First-principles data

* α-cristobalite SiO<sub>2</sub>(101) surface with 4.9 single silanol groups per nm², band of the bend of CH bonded to two C and Ru (mixed with the wag of CH2 bonded to two C; the 2nd highest in wavenumber of 8 such; one mode per cell) at the reacting site after the step Ru(chd)(CO)3 → Ru(chd)(CO)2* + CO (chd = 1,3-cyclohexadiene), cell area 1.6 nm²: DFT-PBEsol (remark: not checked against measurements; the product may have lower forms) infrared intensity (per cell, field normal to the surface) 1.0 km/mol